Computed values

Calculations on a freestanding ZrO2 membrane with (110) faces and 6 cation layers, derived from the tetragonal P42/nmc polymorph (indexed with a = 3.6 Å, b = 3.6 Å, c = 5.2 Å, 1 × (O → 2 Cl) per 26 Å² surface cell on each side) with r2SCAN+rVV10 (remark: not checked against measurements; it may have no barrier to the lower form; only metastable) yield an interlayer spacing between cation layers 1 and 2 (numbered from the surface with the higher vacuum level) of 2.423 Å, an interlayer spacing between cation layers 2 and 3 (numbered from the surface with the higher vacuum level) of 2.610 Å, an interlayer spacing between cation layers 3 and 4 (numbered from the surface with the higher vacuum level) of 2.528 Å, an interlayer spacing between cation layers 4 and 5 (numbered from the surface with the higher vacuum level) of 2.602 Å and an interlayer spacing between cation layers 5 and 6 (numbered from the surface with the higher vacuum level) of 2.433 Å.